Li7ZnSi (lithium zinc silicide) (space group P3m1); DFT-PBE; formation energy: -0.16 eV per atom
CaInBr3 (space group Cmcm); r²SCAN+rVV10; formation energy: -1.68 eV per atom